First-principles data

1. LiLuW2O8 [P2/c]: r2SCAN+SOC hole-band spin splitting 0.00 meV, VB spin-splitting coefficient α 0.00 eV Å, conduction-band spin splitting Δc 0.00 meV, CB spin-splitting coefficient α 0.00 eV Å
2. C8H9NO6 [Pc]: r2SCAN+rVV10 number of 2p electrons per nitrogen atom in filled states 3.6, mean energy of the filled nitrogen 2p states measured from the valence band edge -6.40 eV
3. BaPdAgSb2 [P4/nmm]: r2SCAN+rVV10 volume per atom 25.6 Å3/atom
4. Rb2KIrF6 [Fm-3m]: r²SCAN ΔHf -2.52 eV atom⁻¹